Formula, Space group, Case, Functional, Remark, Result, experimental value
MgGeSi₂P₄, I-4, -, DFT (PBE), -, density of states within about 0.2 eV of the Fermi energy 0.204 states/eV per atom, -
ZrCoGe (zirconium cobalt germanide), Pnma, -, DFT (PBE), -, unit cell dimension a 6.565 Å; unit-cell parameter b 3.946 Å; c-axis lattice parameter 7.228 Å, -
hafnium zirconate (HfZrO₄), P4/mmm, -, MACE-MPA-0 (machine-learned potential), -, mean atomic volume 11.2 Å3/atom, -
Ti₂NbNiSi₈ (titanium niobium nickel silicide), Pmm2, -, DFT (PBE), -, mean atomic volume 14.2 Å3/atom, -
tetragonal lead titanium oxide, P4mm, -, DFT (PBEsol), -, ε(0) 77.7, "static permittivity = 200 (perovskite, approximate value)"
PbSb₂Nb₂O₉, I4/mmm, -, PBE+D3(BJ), -, formation energy from the elements -1.97 eV atom⁻¹, -
In₂Ga₃N₅ (indium gallium nitride), R3m, -, DFT (r2SCAN), -, effective mass of electrons 0.09 m_e, -
HfRhGe (hafnium rhodium germanide), P-62m, -, LAK, -, density of states within about 0.2 eV of the Fermi energy 0.550 states/eV per atom, -
GaAlSb₂ (gallium aluminum antimonide), Pmc2₁, -, HSE06@PBE, -, computed band-gap energy 1.05 eV, -
aluminium sulphide (Al₂S₃), R-3, -, DFT (r2SCAN), -, mean atomic volume 17.7 Å3/atom, -
trigonal elemental selenium, -, "-2.25% strain along the [11-20] axis, no transverse cell relaxation", r²SCAN+D3(BJ), -, effective mass of electrons 0.20 m_e, -
CaSrHf₂O₆ (calcium strontium hafnium oxide), Pmm2, -, DFT (r2SCAN), -, effective mass of electrons 0.66 m_e, -
In₄P₂AsSb, P-4m2, "+1.5% biaxial strain parallel to (001), zero out-of-plane strain", MACE-MPA-0 (machine-learned potential), without LO-TO splitting, highest optical phonon frequency at Γ 283 cm⁻¹, -
WMoS2Se2, P-6m2, "+1.5% uniaxial strain along [1-100], other dimensions held", r²SCAN+D3(BJ)-ATM, -, hole conductivity effective mass (directional harmonic mean) 0.756 m_e; strain-induced change in total energy 2.864 meV atom⁻¹; uniaxial stress (tension positive) 3.096 GPa, -
NiPdSi (nickel palladium silicide), F-43m, -, PET-OMat-S (machine-learned potential), -, K_0 158 GPa, -
Al₂B₄N₃P₃, Cm, biaxially strained by -1% in the (001) plane, PBE+D3(BJ), -, longest P–X distance (X = first-shell neighbor) 1.874 Å; out-of-plane strain ε_⊥ for the (001) orientation 0.339 %, -